Q: What does DFT-LDA give for Cr$_3$Pd$_2$ (I4/mmm) (remark: doubtful: it includes the strain energy of another functional's geometry)?
A: The formation energy from the elements is 0.09 eV atom⁻¹.